Computed values

a collision-limit estimate on ωB97M(2)//PBE0-D3(BJ) run on gas-phase reaction BH2Et → BHEt + H (remark: not checked against measurements) finished: log10 of an upper bound on the high-pressure rate constant in s⁻¹ (200 °C) = -31.2, log10 of an upper bound on the high-pressure rate constant in s⁻¹ (300 °C) = -22.8, log10 of an upper bound on the high-pressure rate constant in s⁻¹ (400 °C) = -16.9
PBE0-D3(BJ)//ωB97X-D3(BJ) run on the gas-phase dissociative ionization e⁻ + VCl → V + Cl⁺ + 2 e⁻ (remark: not checked against measurements; a ground state's spin is unsure) finished: thermochemical threshold energy at 0 K = 17.65 eV
r²SCAN run on Si-terminated fluorite NiSi2(111) / about 10 Å of melt-quenched TiN / Si-terminated fluorite NiSi2(111) junction, mean of 3 small samples, listed from the bottom up, close-packed rows parallel, the two leads twinned (remark: this method missed its lab check; a learned potential made the glass) finished: rigid work of separation (at the weakest rigid cut) = 2.43 J/m², relaxed work of separation (at the weakest rigid cut) = 2.13 J/m²
r²SCAN run on Mo [Im-3m], free-standing (110) nanofilm (thickness 2.9 nm), 13 atomic layers, with 7.1 N atoms/nm² adsorbed in an ordered layer on the top face, 300 K, current along [1-1-1], by projection on atomic spheres finished: share of the ballistic conductance (layer 12 from the top) = 6.9 %, share of the ballistic conductance (layer 13 from the top) = 13.1 %
r2SCAN on r2SCAN+rVV10 geometries run on unsupported (01-12) slab of corundum-type α-Al2O3 (space group R-3c) containing 8 cation layers, indexed on a 4.8 × 4.8 × 13.0 Å cell, with 1 × (O replaced by 2 F) on each face per 24 Å² cell (remark: not checked against measurements) finished: surface energy (mean of both faces, relative to the crystal and free HF and H2O at 0 K) = 0.61 J/m², energy relative to the bulk α (corundum, R-3c) phase and free HF and H2O at 0 K = 115.1 meV per cation, energy change from the bare film (per O replaced by 2 F, taking up HF and giving off H2O, negative if favorable) = -2.043 eV, magnitude of the difference between its faces' vacuum levels = 0.01 eV
TASK run on interstitial carbon near the interfaces of SiO2 on the polar basal faces of 4H-SiC, 6.1 Å into the 4H-SiC from interface 2, the C face, (000-1), of 4H-SiC against SiO2, bonded to 1 C + 2 Si at charge +2, bonded to 4 Si at charge -2 (remark: one site in one model; shallow levels aren't counted; a lower state of another sort isn't counted; the defect moves or rebonds away from this site) finished: stable charge with the Fermi level at the VBM of 4H-SiC = 2 e, stable charge with the Fermi level at the CBM of 4H-SiC = -2 e
rev-vdW-DF2//r2SCAN+rVV10 run on NiCl2(10-14) surface, reaction Ni* + 2 Cl* + CH3CN(g) → Ni vacancy + NiCl2(CH3CN)(g) at a top Ni atom (originally bonded to 5 Cl), 1.44 nm² cell (remark: not checked against measurements) finished: overall reaction energy per atom removed = 1.95 eV
r2SCAN+rVV10 run on amorphous SiO2 with 4.1 F per nm², etch step (*O)2SiF2 + HF(g) + H2O(g) → (*O)SiF3 + *OH + H2O(g) (HF breaking the Si-O back bond, with H2O as the proton's relay), at the Si that starts bonded to F at 1.56, F at 1.58, O at 1.60 and O at 1.61 Å, whose 1.61 Å bond breaks, 1.45 nm² cell (remark: one patch of a glass that a learned potential made; one site of one small amorphous model; the surface is metastable, as it has a lower form) finished: zero-point correction to the activation barrier (from the adsorbed state) = 0.01 eV, zero-point correction to the transition-state energy (relative to the separated reactants) = 0.18 eV, zero-point correction to the co-adsorption energy of both molecules before reaction = 0.17 eV, zero-point correction to the reaction energy (from the separated reactants to the separated products) = 0.09 eV
r²SCAN run on Al [Fm-3m], defect pair of titanium and off-center fluorine, each replacing one aluminum atom,, 108-site supercell finished: Ti-F distance (in the most stable configuration found) = 3.52 Å
ωB97M-V//r2SCAN+rVV10 run on hydroxylated monoclinic ZrO2 (-111) surface with a bridging OH density of 4.5 nm⁻², tricarbonyl(trimethylenemethane)ruthenium adsorbed on a full inhibitor layer of 3-hexyne (bound by hexyne + H* → C6H11*; 3.0 per nm²), 1.33 nm² cell (remark: not checked against measurements) finished: molecular adsorption energy (negative if bound) = -0.52 eV
r2SCAN+rVV10 run on MoO2Cl2 adsorbate on the clean (111) surface of palladium, coverage 0.95 per nm², intact (remark: this method missed its lab check; at best metastable, as a reacted form is lower in r2SCAN+rVV10) finished: adsorption energy (negative if bound) = -1.74 eV
ωB97M-V//ωB97X-D3(BJ) run on gas-phase dissociative ionization e⁻ + AcOtBu → OtBu + CH3CO⁺ + 2 e⁻, parent molecule: tert-butyl acetate finished: thermochemical threshold energy at 0 K = 11.10 eV
DLPNO-CCSD(T)/CBS//B3LYP-D4 plus ωB97M-V/SMD solvation run on aqueous cleavage of the B-N bond of B(OH)2-NHB(NH2)2 (a cluster model of boron nitride) by F⁻, 3 further explicit waters, etchant at 1 mol/L, associative path (remark: this method missed its lab check) finished: Gibbs energy barrier at 25 °C (largest rise from the reactants or any minimum reached first) = 80.4 kJ/mol, log10 of the Eyring rate per bond in s⁻¹ (25 °C, 1 mol/L of etchant) = -1.3
r²SCAN run on Σ73 (830)[001] symmetric tilt grain boundary in fcc Cu finished: radius of the largest interstitial hole, to the nearest nucleus = 2.07 Å
r2SCAN+rVV10 run on clean rutile TiO2(110) surface, top Ti atom (originally bonded to 5 O) carrying 2 HCOO (the surface has 2 H on its O atoms), 1.15 nm² cell (remark: a state may be metastable; sensitive to the slab's thickness) finished: Bader charge of the Ti atom = 2.35 e, total Bader charge of the ligands = -1.31 e, outward displacement of the Ti atom = 0.66 Å, length of the Ti atom's shortest bond to the surface = 1.91 Å, number of the Ti atom's remaining bonds to the surface = 5
ωB97M(2)//PBE0-D3(BJ) run on gas-phase reaction SeH(tBu) → SeH2 + Me2C=CH2 (remark: not checked against measurements) finished: reaction enthalpy at 298 K = 81.1 kJ/mol